Calculated properties

According to DFT-r2SCAN, Ti2Zn2In (space group No. 65) has a bulk modulus of 99 GPa.

At the r2SCAN+DMFT at 600 K with no U on the anions, paramagnetic level, orthorhombic holmium nickel oxide (double counting: following, bands: r2scan, kelvin: 600) (remark: 4f levels left out; 4f moments left out) shows a band gap of the paramagnetic state from DMFT of 0.0 eV, a DMFT long-time local moment along one axis in the paramagnetic state, maximum over sites of 0.53 μB and a largest single-axis instantaneous local moment from dynamical mean-field theory of 1.32 μB.

According to HSEsol, Cs2GeTe4 (space group No. 14) has a magnetization M of 0.0 μB/atom.

At the DFT-r2SCAN level, AgGa2Te3I (space group No. 1) shows a density of 5.40 g cm⁻³, an energy relative to competing phases of 46 meV/atom and a cohesion energy of 2.74 eV/atom.

At the DFT-r2SCAN level, MnFe4Ga (space group No. 156) shows a maximum local magnetic moment of 2.65 μB, a μ_0M_s of 2.00 T, a modulus of the electron spin polarization P(EF) of 5 % and an energetic preference for ferromagnetism over the lowest-lying alternative ordering of 40 meV per magnetic atom.

At the DFT-r2SCAN level, ScNi4Au (space group No. 216) shows a cell volume per atom of 13 Å^3/atom.

According to DFT-HSE06, PbBiSe2Br (space group C2/m) has a calculated direct band gap of 1.72 eV, a density of 6.68 g cm⁻³ and an energy relative to competing phases of 19 meV/atom.

According to DFT-HSE06, ThMoTe2O9 (space group No. 15) has a calculated energy band gap of 4.4 eV.